Compound, Space group, Case, Method, Solution energy of Au [eV], Au solution enthalpy at saturation [eV], Au impurity relaxation volume Ω_rel [Å3]
Nb5N6, P6_3/mcm, gold dissolved at low concentration, r2SCAN meta-GGA, 4.00, 4.00, 8.9
CoNiSi4, R-3m, dilute Au solute, r2SCAN meta-GGA, 1.14, 1.16, 11.6
CsCl-type ruthenium monosilicide, -, gold dissolved at low concentration, DFT (PBEsol), 1.52, 1.52, 6.3
FeCo7, Fm-3m, gold dissolved at low concentration, r2SCAN meta-GGA, 0.97, 0.97, 6.5
Zr3C, R-3m, gold dissolved at low concentration, r2SCAN meta-GGA, -1.23, 0.33, -7.2
Co13Ga3, Amm2, gold dissolved at low concentration, r2SCAN meta-GGA, 0.75, 0.81, 8.4
rock-salt hafnium(III) nitride, Fm-3m, gold dissolved at low concentration, r2SCAN meta-GGA, 4.70, 5.05, 19.2
Ti4MoC5, R-3m, gold dissolved at low concentration, r2SCAN meta-GGA, 3.27, 3.34, 17.8
Ti5MoN6, C2/m, gold dissolved at low concentration, r2SCAN meta-GGA, 5.04, 5.04, 7.7